We ran r²SCAN on a Ga atom (bonded to 4 O at 1.80 to 1.85 Å) (the lower in coupling of 2 such) in amorphous InGaZnO4 (defect-free, quenched sample 5) (remark: such values missed their lab check; a learned potential made the glass) and found that its quadrupole coupling C_Q of ⁷¹Ga is 11.6 MHz and its field-gradient asymmetry η is 0.37.

When a Ga atom (bonded to 4 O; 3.51 Å from the defect) at an O vacancy (charge +2; the missing O was bonded to 4 Ga; nearest metals Ga at 1.9 Å, Ga at 2.1 Å, Ga at 2.4 Å, Ga at 2.6 Å and Ga at 3.1 Å) in amorphous Ga2O3 is calculated with HSE06 on r2SCAN geometries (remark: such values missed their lab check; a learned potential made the glass), the quadrupole coupling C_Q of ⁷¹Ga is -16.3 MHz.

When a Ga atom (bonded to 5 O; to 4 O without the defect; 2.43 Å from the defect) at interstitial H (charge -1; as a hydroxyl; nearest metals Ga at 2.4 Å, In at 2.5 Å, Ga at 3.0 Å, In at 3.3 Å and Ga at 3.3 Å) in amorphous In-Ga-Zn-O (In:Ga:Zn = 1:2:1) is calculated with HSE06 on r2SCAN geometries (remark: such values missed their lab check; a learned potential made the glass; metals trap two of the electrons, and in HSE06 such forms are almost never as stable as charge +1; includes a lasting rearrangement of the glass), the quadrupole coupling C_Q of ⁷¹Ga is -9.3 MHz.